First-principles data

crystal; symmetry; method; result
ZnPt9Zr2; #123; DFT (r2SCAN); "ratio of absorption cross-section to particle volume for a small sphere suspended in water at wavelengths of 400 to 700 nm 8.2 μm²/μm³; ratio of absorption cross-section to particle volume for a small sphere suspended in water at wavelengths of 700 to 1350 nm 2.7 μm²/μm³"
RbTl2InBr4; P2/m; r²SCAN+rVV10; "hole effective mass m_h* at 13° to the [10−1] axis 0.39 m_0; hole mass transverse to that direction 0.40 m_0"
MgPd6Te; P4/mmm; DFT (r2SCAN); maximum ρλ over the transport axes 39.3 ×10⁻¹⁶ Ω m²
Ti3C; #71; DFT (r2SCAN); "interband part of Im ε(ω) at a photon energy of 3 eV 13; interband part of Im ε(ω) at a photon energy of 5 eV 9.3"
HfSe3; #11; r²SCAN+rVV10; "modulus of elasticity in shear 24.4 GPa; Young's modulus 60.6 GPa; Poisson's ratio ν 0.24; ρ_calc 7.30 g cm⁻³; incompressibility K 35.3 GPa; elastic anisotropy (universal index) 2.3"
NiMo; #11; DFT (r2SCAN); "elastic constant C11 454 GPa; elastic constant C12 156 GPa; elastic constant C13 177 GPa; elastic constant C22 444 GPa; elastic constant C23 181 GPa; elastic constant C33 398 GPa"
Pt3Mg2Ba; #191; DFT (r2SCAN); "bare plasma frequency ω_pl 4.92 eV; root-mean-square Fermi velocity 6.99 ×10⁵ m/s; interconnect figure of merit ρλ 14.9 ×10⁻¹⁶ Ω m²; lowest free-carrier plasma energy 3.89 eV; largest principal plasma frequency 6.51 eV; ρλ product along the best axis 9.60 ×10⁻¹⁶ Ω m²"
Hf2KTe4; #12; r²SCAN+rVV10; "absolute value of the nuclear quadrupole coupling constant of hafnium 815 MHz; Hf NQR frequency ν_NQR (highest line) 174 MHz"
AcRbSiS4; #11; r²SCAN+rVV10; "mean net atomic charge of Rb from Bader analysis 0.85 e; mean net atomic charge of Ac from Bader analysis 2.10 e; mean net atomic charge of Si from Bader analysis 2.70 e; mean net atomic charge of S from Bader analysis -1.41 e"
Cr4WHf; #216; DFT (r2SCAN); "colour parameter L* 85; redness (a*) -1; b* value 1; C* 2"
Yb2CoS2O14Te2; #2; r²SCAN+U; "hole mass 9° off the a-axis 4.0 m_0; m_h* (13° from c) 19 m_0"
BiNi4Sc; #216; DFT (r2SCAN); "local magnetic moment on Sc -0.07 μB; local magnetic moment on Ni 0.31 μB"